{"compound": "(0001) face of alpha-quartz SiO2 bearing 9.7 geminal silanols per square nanometer", "system": "etch step (*O)Si(OH)3 + H3PO4(g) → *OH + Si(OH)3(OPO(OH)2)(g) (H3PO4 breaking the last Si-O back bond; once the site has reacted with 1 H2O), cell area 1.44 nm²", "method": "HSE06-D3(BJ)//r2SCAN+rVV10 with a ωB97M-V cluster correction", "remark": "not checked against measurements", "binding energy of the reactant to the surface (negative if bound) [eV]": -1.15, "ΔE_rxn with reactants and products at infinite separation [eV]": 0.56, "reaction energy from separated reactants to adsorbed products [eV]": -0.89, "energy required to desorb the volatile reaction product [eV]": 1.45}
{"compound": "(110) face of molybdenum with 0.5 monolayer of atomic oxygen in a (2×1) superstructure on threefold-coordinated hollow sites", "system": "reaction NH3 → NH2* + H* (dissociative adsorption), 1.12 nm² supercell", "method": "rev-vdW-DF2//r2SCAN+rVV10", "remark": "not checked against measurements", "binding energy before reaction (negative if bound) [eV]": -1.10, "product energy referenced to the separated reactants [eV]": -0.71, "reaction energy at the most stable site found, from separated reactants to product [eV]": -1.35}
{"compound": "Si(111), with one H on each top Si atom", "system": "reaction Si-H* + SiMe3(NMe2) → Si-SiMe3* + HNMe2 (ligand exchange on a hydrogen-ended surface), 1.15 nm² cell", "method": "r2SCAN+rVV10", "remark": "not checked against measurements", "binding energy before reaction (negative if bound) [eV]": -0.38, "energy of the separated products relative to the separated reactants [eV]": 0.18, "reaction energy from separated reactants to adsorbed products, before desorption [eV]": -0.15, "energy cost of desorbing the gaseous product from the surface [eV]": 0.33}
{"compound": "otherwise H-covered Si(001)-2×1", "system": "reaction Si2H6(g) → SiH3* + SiH3* (dissociative adsorption) at neighbouring atoms of two dimers in one row (bare Ge and bare Ge), 2.36 nm² cell", "method": "RPBE//r2SCAN+rVV10", "remark": "not checked against measurements", "binding energy before reaction (negative if bound) [eV]": 0.33, "product energy referenced to the separated reactants [eV]": -1.64}
{"compound": "clean Ge(001)-2×1, strained by −1.5% in its plane", "system": "reaction SiH4(g) → SiH3* + H* (dissociative adsorption) at the two atoms of one dimer (bare Ge and bare Ge), 2.48 nm² cell", "method": "r2SCAN+rVV10", "remark": "not checked against measurements", "binding energy before reaction (negative if bound) [eV]": -0.36, "product energy referenced to the separated reactants [eV]": -1.48}
{"compound": "bare monoclinic HfO2(-111)", "system": "etch step *HfCl + HCl(g) → *HfCl-Cl + H (on 1 O) (HCl splitting its H-Cl bond; once the site has reacted with 1 HCl), 1.31 nm² cell", "method": "r2SCAN+rVV10", "remark": "not checked against measurements", "initial-state adsorption energy E_ads (negative values indicate binding) [eV]": -0.80}
{"compound": "clean 2×1-reconstructed Si(001) surface with one Sn impurity just beneath the reaction site", "system": "reaction BH3(g) → BH2* + H* (dissociative adsorption) at the two atoms of one dimer (bare Si and bare Si), 2.36 nm² supercell", "method": "HSE06-D3(BJ)//r2SCAN+rVV10", "remark": "not checked against measurements", "binding energy before reaction (negative if bound) [eV]": -2.10, "product energy referenced to the separated reactants [eV]": -2.05}
{"compound": "4H-SiC(0001) with single-bilayer steps and hydrogen passivation everywhere but the reaction site", "system": "reaction PH3(g) → PH2* + H* (dissociative adsorption; PH2 goes to the Si atom and H to the C atom) at an atom of a step's edge and a top atom bonded to it (bare C and bare Si), 2.62 nm² supercell", "method": "HSE06-D3(BJ)//r2SCAN+rVV10", "remark": "not checked against measurements", "binding energy before reaction (negative if bound) [eV]": -1.23, "product energy referenced to the separated reactants [eV]": -3.35}